rhombohedral AgK2Fr3Sb2 in R-3m, #166 was studied in DFT (PBEsol) (remark: doubtful), where its εs equals 15.8.

rhombohedral CdRb3KP2 in R3m, #160 was studied in DFT (PBEsol) (remark: doubtful), where its εs equals 8.8.

rhombohedral AlGaInScO6 in R3, #146 was studied in DFT (PBEsol), where its εs equals 29.9.

Within DFT (PBEsol), orthorhombic yttrium indium oxide is found to have an εs of 37.3. When YInO3 (hexagonal, P63cm) is measured, the static permittivity is 10 (298 K, impedance analysis).